Computed values

Formula & Symmetry & lab value & Theory & Remark & Ratio of bulk to shear moduli (K/G) & Longitudinal sound velocity [km s⁻¹] & Transverse elastic wave velocity v$_{t}$ [km s⁻¹] & v$_{m}$ [km s⁻¹] & Debye temperature θ$_{D}$ [K] & Minimal lattice thermal conductivity (k$_{min}$) [W/mK] \\
\hline
Ca$_{2}$YWO$_{6}$ & P2$_{1}$/c & - & r2SCAN+U & - & 2.13 & 6.51 & 3.50 & 3.91 & 495 & 1.4 \\
Ba2Au2Al6Ge3 & I4mm & - & DFT (r2SCAN) & metallic, and in good metals electrons carry most of the heat & 2.08 & 4.02 & 2.18 & 2.43 & 258 & 0.59 \\
Sr$_{2}$LaMg$_{9}$ & R-3m & - & DFT (r2SCAN) & metallic, and in good metals electrons carry most of the heat & 1.82 & 4.69 & 2.64 & 2.94 & 285 & 0.59 \\
TiTaMo6 & P4/mmm & - & DFT (r2SCAN) & metallic, and in good metals electrons carry most of the heat & 2.60 & 5.92 & 2.98 & 3.34 & 396 & 1.0 \\
MgRhAsO$_{6}$ & P-31c & - & DFT (r2SCAN) & - & 1.81 & 6.88 & 3.88 & 4.32 & 589 & 1.7 \\
CaPdGa & Pnma & - & DFT (r2SCAN) & metallic, and in good metals electrons carry most of the heat & 4.72 & 3.93 & 1.60 & 1.81 & 198 & 0.54 \\
ErPt2Si & Pnma & - & DFT (r2SCAN) & metallic, and in good metals electrons carry most of the heat & 2.70 & 4.17 & 2.07 & 2.33 & 269 & 0.70 \\
AgBiZnF$_{6}$ & P-31c & - & DFT (r2SCAN) & - & 4.19 & 3.21 & 1.37 & 1.54 & 185 & 0.54 \\
Mn$_{2}$Pd$_{3}$Cu$_{2}$ & C2/m & - & DFT (r2SCAN) & metallic, and in good metals electrons carry most of the heat & 2.84 & 4.80 & 2.35 & 2.64 & 327 & 0.91 \\
Mg7In & I4/mmm & - & DFT (r2SCAN) & metallic, and in good metals electrons carry most of the heat & 1.78 & 5.27 & 2.99 & 3.32 & 350 & 0.79 \\
Cs$_{3}$Bi$_{2}$Br$_{9}$ & P-3m1 & - & r2SCAN+rVV10 & - & 1.91 & 2.36 & 1.31 & 1.46 & 129 & 0.25 \\
Ta2Mo9 & C2/m & - & DFT (r2SCAN) & metallic, and in good metals electrons carry most of the heat & 2.19 & 6.04 & 3.21 & 3.59 & 424 & 1.1 \\
Al$_{2}$SeO$_{6}$ & Pnnm & - & DFT (r2SCAN) & - & 1.50 & 8.65 & 5.14 & 5.69 & 802 & 2.4 \\
CaNi$_{5}$ & P6/mmm & - & DFT (r2SCAN) & metallic, and in good metals electrons carry most of the heat & 1.95 & 5.83 & 3.22 & 3.59 & 450 & 1.2 \\
Ba$_{2}$LuCu$_{3}$O$_{6}$ & P4/mmm & - & DFT (r2SCAN) & - & 2.23 & 4.93 & 2.61 & 2.92 & 357 & 0.95 \\
Y$_{2}$Co$_{2}$Sn$_{2}$C & C2/m & - & DFT (r2SCAN) & metallic, and in good metals electrons carry most of the heat & 2.61 & 4.77 & 2.40 & 2.69 & 303 & 0.76 \\
A-type Lu2O3 & P-3m1 & Lu2O3 (Mn2O3 type, Ia-3): longitudinal speed of sound 5.073 km/s (polycrystal, 293 K, 96% dense, resonance), transverse speed of sound 2.772 km/s (polycrystal, 293 K, 96% dense, resonance), Debye temperature 376.1 K (polycrystal, 293 K, from elastic constants, 96% dense) & DFT (r2SCAN) & - & 3.36 & 4.72 & 2.18 & 2.46 & 314 & 0.93 \\
CaGe(BO$_{3}$)$_{2}$ & R-3 & - & DFT (r2SCAN) & - & 1.90 & 7.98 & 4.44 & 4.94 & 683 & 2.0 \\
LaCu$_{2}$InO$_{4}$ & P-3m1 & - & DFT (r2SCAN) & - & 4.85 & 5.05 & 2.03 & 2.30 & 272 & 0.80 \\
Eu$_{4}$Sb$_{2}$O & I4/mmm & - & r2SCAN+rVV10 & metallic, and in good metals electrons carry most of the heat & 1.59 & 3.58 & 2.10 & 2.32 & 228 & 0.47 \\
Cu$_{2}$ZnAsS$_{4}$ & I-42m & - & DFT (r2SCAN) & metallic, and in good metals electrons carry most of the heat & 4.88 & 4.77 & 1.91 & 2.17 & 241 & 0.66 \\
CaYAuZn & P4mm & - & DFT (r2SCAN) & metallic, and in good metals electrons carry most of the heat & 1.88 & 3.71 & 2.07 & 2.30 & 239 & 0.53 \\
SrAgScTe$_{3}$ & Cmcm & - & r2SCAN+rVV10 & - & 2.24 & 3.44 & 1.82 & 2.03 & 198 & 0.42 \\
Pt$_{5}$Cu & Cmmm & - & DFT (r2SCAN) & metallic, and in good metals electrons carry most of the heat & 3.21 & 4.29 & 2.01 & 2.27 & 275 & 0.77 \\